First-principles data

We ran PBEsol+DMFT on CuFeO3SSr2 [P4/nmm, No. 129] and found that its largest screened d-shell local moment in the paramagnetic phase is 4.623 μ_B and its maximum instantaneous local moment of a d shell is 4.657 μ_B.
We ran SevenNet-l3i5 (machine-learned potential) on LaRuSi2 [Cmcm] and found that its arithmetic mean of the Voigt and Reuss shear moduli is 38.74 GPa, its E_VRH is 103.1 GPa, its isotropic Poisson ratio (VRH) is 0.330, its longitudinal wave speed cL in a polycrystal is 4.942 km s⁻¹, its transverse sound velocity vt of the polycrystalline aggregate is 2.488 km s⁻¹ and its θD from the mean sound velocity is 307.8 K.